DFT results

DFT (r2SCAN) predicts that HfZr3CN3 (Pm-3m, #221) has an electrons per atom (filled shells, Hf 5d) of 2.3, a band centre from the Fermi level (filled shells, Hf 5d) of -4.47 eV, an electrons per atom (filled shells, Zr 4d) of 2.5, a band centre from the Fermi level (filled shells, Zr 4d) of -4.27 eV, an electrons per atom (filled shells, C 2p) of 3.3 and a band centre from the Fermi level (filled shells, C 2p) of -3.74 eV.
r2SCAN+rVV10 predicts that K3MgIn3Br8 (R-3m) has an electrons per atom (filled shells, K 3p) of 6.0, a band centre from the valence band top (filled shells, K 3p) of -12.96 eV, an electrons per atom (filled shells, In 5s) of 1.9, a band centre from the valence band top (filled shells, In 5s) of -2.30 eV, an electrons per atom (filled shells, In 5p) of 0.8 and an electrons per atom (filled shells, Br 4p) of 5.6.
DFT (r2SCAN) gives YPt3Sn (I4mm, #107) an electrons per atom (filled shells, Sn 5p) of 2.7 and a band centre from the Fermi level (filled shells, Sn 5p) of -3.79 eV.
DFT (r2SCAN) predicts that CsRbMgSn (Amm2, #38) has an electrons per atom (filled shells, Sn 5p) of 4.1 and a band centre from the valence band top (filled shells, Sn 5p) of -0.73 eV.
DFT (r2SCAN) gives Sc2SiS (Cmcm, #63) an electrons per atom (filled shells, Sc 3d) of 2.0, a band centre from the Fermi level (filled shells, Sc 3d) of -2.70 eV, an electrons per atom (filled shells, Si 3p) of 3.1, a band centre from the Fermi level (filled shells, Si 3p) of -3.38 eV, an electrons per atom (filled shells, S 3p) of 4.8 and a band centre from the Fermi level (filled shells, S 3p) of -5.17 eV.
DFT (r2SCAN) gives bcc elemental iron an electrons per atom (filled shells, Fe 3d) of 6.8 and a band centre from the Fermi level (filled shells, Fe 3d) of -2.33 eV.
DFT (r2SCAN) predicts that Fe2CoPt4Cu (P4mm, #99) has an electrons per atom (filled shells, Cu 3d) of 9.7 and a band centre from the Fermi level (filled shells, Cu 3d) of -2.41 eV.
DFT (r2SCAN) predicts that Mg8IrAg2 (Immm, #71) has an electrons per atom (filled shells, Ir 5d) of 8.7, a band centre from the Fermi level (filled shells, Ir 5d) of -2.24 eV, an electrons per atom (filled shells, Ag 4d) of 9.9 and a band centre from the Fermi level (filled shells, Ag 4d) of -5.57 eV.
DFT (r2SCAN) gives Rb2LiAsO4 (Cmc21, #36) an electrons per atom (filled shells, Rb 4p) of 6.0, a band centre from the valence band top (filled shells, Rb 4p) of -8.94 eV, an electrons per atom (filled shells, As 4s) of 0.5, a band centre from the valence band top (filled shells, As 4s) of -7.24 eV, an electrons per atom (filled shells, As 4p) of 1.2 and a band centre from the valence band top (filled shells, As 4p) of -3.81 eV.
DFT (r2SCAN) gives TiNb2Zn6 (P6/mmm, #191) an electrons per atom (filled shells, Ti 3d) of 3.2, a band centre from the Fermi level (filled shells, Ti 3d) of -1.33 eV, an electrons per atom (filled shells, Nb 4d) of 4.9, a band centre from the Fermi level (filled shells, Nb 4d) of -1.93 eV, an electrons per atom (filled shells, Zn 3d) of 9.9 and a band centre from the Fermi level (filled shells, Zn 3d) of -7.32 eV.
DFT (r2SCAN) predicts that Mg2ZnAl3 (Cm) has an electrons per atom (filled shells, Zn 3d) of 9.9, a band centre from the Fermi level (filled shells, Zn 3d) of -7.91 eV, an electrons per atom (filled shells, Al 3p) of 2.8 and a band centre from the Fermi level (filled shells, Al 3p) of -3.25 eV.
DFT (r2SCAN) predicts that Zr3Ni6Ge5 (Pmmn, #59) has an electrons per atom (filled shells, Zr 4d) of 3.1, a band centre from the Fermi level (filled shells, Zr 4d) of -2.70 eV, an electrons per atom (filled shells, Ni 3d) of 8.9, a band centre from the Fermi level (filled shells, Ni 3d) of -2.18 eV, an electrons per atom (filled shells, Ge 4s) of 1.4 and a band centre from the Fermi level (filled shells, Ge 4s) of -9.58 eV.
DFT (r2SCAN) gives YCu2Zn4 (I4/mmm, #139) an electrons per atom (filled shells, Y 4d) of 3.0, a band centre from the Fermi level (filled shells, Y 4d) of -2.67 eV, an electrons per atom (filled shells, Cu 3d) of 9.8, a band centre from the Fermi level (filled shells, Cu 3d) of -3.12 eV, an electrons per atom (filled shells, Zn 3d) of 10 and a band centre from the Fermi level (filled shells, Zn 3d) of -7.72 eV.
DFT (r2SCAN) predicts that AcZrSbO6 (P-31c, #163) has an electrons per atom (filled shells, Ac 6d) of 0.9, a band centre from the valence band top (filled shells, Ac 6d) of -2.17 eV, an electrons per atom (filled shells, Ac 5f) of 0.4, a band centre from the valence band top (filled shells, Ac 5f) of -1.55 eV, an electrons per atom (filled shells, Zr 4d) of 1.7 and a band centre from the valence band top (filled shells, Zr 4d) of -2.57 eV.
r2SCAN+rVV10 gives HgInUCl6 (P-31c) an electrons per atom (filled shells, Hg 5d) of 10, a band centre from the valence band top (filled shells, Hg 5d) of -4.26 eV, an electrons per atom (filled shells, In 5s) of 1.9, a band centre from the valence band top (filled shells, In 5s) of -2.52 eV, an electrons per atom (filled shells, In 5p) of 0.6 and an electrons per atom (filled shells, U 6d) of 2.4.
DFT (r2SCAN) gives Th2N2Po (I4/mmm, #139) an electrons per atom (filled shells, Th 6d) of 1.8, a band centre from the valence band top (filled shells, Th 6d) of -2.97 eV, an electrons per atom (filled shells, Th 5f) of 0.6, a band centre from the valence band top (filled shells, Th 5f) of -1.93 eV, an electrons per atom (filled shells, N 2p) of 3.8 and a band centre from the valence band top (filled shells, N 2p) of -2.52 eV.
r2SCAN+rVV10 gives La3SiBr3 (I4132, #214) an electrons per atom (filled shells, La 5d) of 2.0, a band centre from the Fermi level (filled shells, La 5d) of -2.62 eV, an electrons per atom (filled shells, La 4f) of 0.1, a band centre from the Fermi level (filled shells, La 4f) of -2.50 eV, an electrons per atom (filled shells, Si 3p) of 2.9 and a band centre from the Fermi level (filled shells, Si 3p) of -1.76 eV.
r2SCAN+rVV10 gives C16H32CoN2O16P4 (P-1, #2) an electrons per atom (filled shells, N 2p) of 3.9, a band centre from the valence band top (filled shells, N 2p) of -8.75 eV, an electrons per atom (filled shells, H 1s) of 0.5, a band centre from the valence band top (filled shells, H 1s) of -6.81 eV, an electrons per atom (filled shells, Co 3d) of 7.2 and a band centre from the valence band top (filled shells, Co 3d) of -1.80 eV.
DFT (r2SCAN) predicts that V12IrGa3 (Pmmm, #47) has an electrons per atom (filled shells, Ga 4p) of 2.7 and a band centre from the Fermi level (filled shells, Ga 4p) of -2.92 eV.
DFT (r2SCAN) gives LaCoNi2 (R3m, #160) an electrons per atom (filled shells, La 5d) of 2.3, a band centre from the Fermi level (filled shells, La 5d) of -2.52 eV, an electrons per atom (filled shells, La 4f) of 0.2, a band centre from the Fermi level (filled shells, La 4f) of -1.87 eV, an electrons per atom (filled shells, Co 3d) of 7.7 and a band centre from the Fermi level (filled shells, Co 3d) of -2.67 eV.
DFT (r2SCAN) predicts that Sc4GeCBi (Cmcm) has an electrons per atom (filled shells, Sc 3d) of 1.8, a band centre from the Fermi level (filled shells, Sc 3d) of -2.61 eV, an electrons per atom (filled shells, Ge 4s) of 1.5, a band centre from the Fermi level (filled shells, Ge 4s) of -8.64 eV, an electrons per atom (filled shells, Ge 4p) of 3.5 and a band centre from the Fermi level (filled shells, Ge 4p) of -2.31 eV.
r2SCAN+rVV10 gives NH4Al(CO3)(OH)2 (AACH) (Pnma, #62) an electrons per atom (filled shells, C 2p) of 1.4, a band centre from the valence band top (filled shells, C 2p) of -5.61 eV, an electrons per atom (filled shells, O 2p) of 4.9 and a band centre from the valence band top (filled shells, O 2p) of -2.98 eV.
DFT (r2SCAN) gives Y5Mg2Ni2 (Cmce) an electrons per atom (filled shells, Y 4d) of 2.2, a band centre from the Fermi level (filled shells, Y 4d) of -1.53 eV, an electrons per atom (filled shells, Ni 3d) of 8.9 and a band centre from the Fermi level (filled shells, Ni 3d) of -2.10 eV.
DFT (r2SCAN) gives Ti2NbC (R-3m) an electrons per atom (filled shells, Ti 3d) of 2.8, a band centre from the Fermi level (filled shells, Ti 3d) of -2.12 eV, an electrons per atom (filled shells, Nb 4d) of 4.3, a band centre from the Fermi level (filled shells, Nb 4d) of -1.42 eV, an electrons per atom (filled shells, C 2p) of 3.4 and a band centre from the Fermi level (filled shells, C 2p) of -3.41 eV.